{"formula": "NpPaRb₂Te₄", "sg": "P2/m", "xc": "r2SCAN+rVV10", "calculated bandgap energy [eV]": 0.0}